Computed values

orthorhombic Al₃Ba₆O₁₂Sc [Amm2, orthorhombic]
functional: DFT (r2SCAN)
remark: doubtful: the cell and its end members may not have kept one structure
energy of mixing from Ba3Al2O6 and Ba3Sc2O6 in the I4/mmm structure: 0.069 meV/atom